Computed values

## Fe₅Ni₃Pt₂ (P4/mmm), ε_biax = +0.5% in the (001) plane
PBEsol results
net spin moment: 1.6 μB/atom

## La₂MnO₁₀Ti₃ (I4̄m2)
PBEsol results
net spin moment: 0.3 μB/atom